{"compound": "NbPtAu", "space_group": "Cmcm, orthorhombic", "method": "r²SCAN", "nearest-neighbour bond length d(Nb–Pt) [Å]": 2.81, "first-neighbor distance r(Au–Au) [Å]": 2.83}
{"compound": "Cs2Li2GeCl6", "space_group": "C2/m, monoclinic", "method": "r2SCAN+rVV10 shifted to the HSE06 gap", "refractive index extrapolated to infinite wavelength": 1.77, "high-frequency dielectric constant": 3.12, "refractive index n (λ = 589 nm)": 1.81, "optical birefringence (λ → ∞)": 0.031, "optical birefringence at 589 nm": 0.036, "Abbe value": 26}
{"compound": "Tl2PaU2Se6", "space_group": "C2/m", "method": "r2SCAN+rVV10", "saturation magnetization [T]": 0.23}
{"compound": "VGaAl", "space_group": "I4/mmm", "method": "r²SCAN", "E_f [eV/atom]": -0.2}
{"compound": "ordered Ba0.5Sr0.5Ga2", "space_group": "P6/mmm, hexagonal", "method": "r²SCAN", "unscreened plasma energy of the conduction electrons [eV]": 3.40, "smallest principal Drude plasma energy ħω_p [eV]": 1.75, "lowest plasmon energy ħω_pl [eV]": 2.19, "photon-energy span of the clear window above the plasmon [eV]": 0.00, "plasmonic figure of merit −ε′/ε″ at 633 nm": 0.33, "fraction of incident sunlight absorbed by an opaque specimen [%]": 53}
{"compound": "RbK2PuBr6", "space_group": "P21/c, monoclinic", "method": "r2SCAN+rVV10 shifted to the HSE06 gap", "direct absorption edge (α = 1 μm⁻¹) [eV]": 5.45, "calculated energy difference ΔE (absorption onset minus band gap) [eV]": 1.84, "direct absorption edge (α = 10 μm⁻¹) [eV]": 6.14, "direct-transition absorption coefficient α(589 nm) [per μm]": 0.00, "ideal solar cell efficiency for a 0.5 μm thick absorber with direct absorption only [%]": 0.1}
{"compound": "Ni20Sn3B6", "space_group": "Fm-3m", "method": "r²SCAN", "imaginary part of the interband dielectric function at 0.5 eV": 69, "imaginary part of the interband dielectric function at 0.75 eV": 64, "imaginary part of the interband dielectric function at 1 eV": 37, "imaginary part of the interband dielectric function at 1.25 eV": 24, "imaginary part of the interband dielectric function at 1.5 eV": 21, "imaginary part of the interband dielectric function at 2 eV": 15}
{"compound": "Fe4NiIr", "space_group": "P21/m, monoclinic", "method": "r²SCAN", "Bader partial charge averaged over Fe sites [e]": 0.22, "Bader partial charge averaged over Ni sites [e]": -0.05, "Bader partial charge averaged over Ir sites [e]": -0.84}